Computed values

[PBE+D3] alpha-cristobalite GeO₂, Al at the Ge position, substituted fraction x = 1/8 (remark: doubtful: it includes the strain energy of another functional's geometry): substitutional energy = -0.93 eV
[PET-OMAD-S+D3(BJ) (machine-learned potential)] Sb₂SeTe₂ (C2/m), Cl at the Te position (6-fold site), substituted fraction x = 1/12: substitutional energy = -0.65 eV
[DFT-PBEsol] epsilon-FeSi (P213), B substituting for Si, 1 in 16 (remark: doubtful): substitutional energy = 1.56 eV
[DFT (LDA)] SnGeSi₃ (R3m), Sb at the Sn position (site 2 of 2), substituted fraction x = 1/6 (remark: doubtful: it includes the strain energy of another functional's geometry): substitutional energy = 0.60 eV
[DFT (LDA)] MoSeTe (P6̄m2), Bi at the Se position, substituted fraction x = 1/8 (remark: doubtful: it includes the strain energy of another functional's geometry): substitutional energy = 1.90 eV
[r²SCAN+D3(BJ)-ATM] Hf₅NbCN₅ (P3m1), Zr at the Hf position (site 4 of 5), substituted fraction x = 1/15 (remark: doubtful: it includes the strain energy of another functional's geometry): substitutional energy = 0.04 eV
[r²SCAN+rVV10] PbTe (Fm3̄m), Sb at the Te position, substituted fraction x = 1/16 (remark: doubtful): substitutional energy = 1.36 eV
[DFT-r2SCAN] chalcopyrite CuInSe2 (I-42d), Ga substituting for In, 1 in 8: substitutional energy = 0.02 eV
[DFT-PBE] GaAl5N6 (Cm), O substituting for N (site 2 of 6), 1 in 18: substitutional energy = 0.02 eV
[DFT-PBE] PtGa (P213), Si substituting for Ga, 1 in 16: substitutional energy = 0.07 eV
[DFT-PBE] GeSiN₂O (Cc), Br at the O position, substituted fraction x = 1/6 (remark: doubtful: it includes the strain energy of another functional's geometry): substitutional energy = 5.07 eV
[PET-MAD-S 1.6 (machine-learned potential)] Cr₃Si (Pm3̄n), Al at the Si position, substituted fraction x = 1/8: substitutional energy = 1.13 eV